DFT results

α-cristobalite SiO2(101) with 4.9 single silanols per nm², band of the antisymmetric Hf-Cl stretch of Cl bonded to Hf (mixed with the torsion of OH bonded to Si; one mode per cell) at the reacting site before the step O-HfCl3* + H2 → O-HfHCl2* + HCl (earlier: HfCl4 binds at O-H and loses Cl as HCl), 1.6 nm² cell / rev-vdW-DF2 (remark: not checked against measurements; less sure, as it couples to atoms that were held) / out-of-plane IR intensity per cell 2.9 km/mol